Simulation summary

InMnCsCl6 in P312, (11-20) face, 13.1 Å film; HSE06; largest atomic spin magnetic moment: 4.625 μ_B
MgFr2Se2 in Ibam; PBEsol; E_form: -1.20 eV atom⁻¹
AuNiPdTi, (100) thin film, about 8 Å thick, with Cd for the outermost Au; r²SCAN (remark: doubtful: the cells may be in different spin or electronic states, so their differences needn't come from the stated change); work function Φ: 4.30 eV
Y5SiTe5 in C2/m; r2SCAN+SOC; density of states N(E) averaged over approximately EF ± 0.4 eV: 0.245 states/eV per atom
Cu2NiCo in C2/m; r²SCAN; density of states N(E) averaged over approximately EF ± 0.4 eV: 0.814 states/eV per atom; spin polarization near EF: -60.72 %; largest atomic spin magnetic moment: 1.950 μ_B; E_mix (ref. NiCu and CoCu, both Pmma): 15.34 meV per atom
Ga3Co2V in P4/mmm; PBEsol; density of states N(E) averaged over approximately EF ± 0.2 eV: 0.633 states/eV per atom; G_Hill: 80.86 GPa; VRH Young's modulus: 211.7 GPa; elastic stiffness constant C11: 274.3 GPa; elastic stiffness constant C12: 128.8 GPa; elastic stiffness constant C13: 160.3 GPa
Hf2Si in P-62m; PET-MAD-S 1.6 (machine-learned potential); elastic stiffness constant C44: 98.08 GPa; ν (Hill average): 0.252; isotropic aggregate VP: 4.510 km s⁻¹; transverse sound velocity vt of the polycrystalline aggregate: 2.597 km s⁻¹; θD from elastic constants: 322.8 K
KCuTe in P-6m2; PBEsol; E_form: -0.55 eV atom⁻¹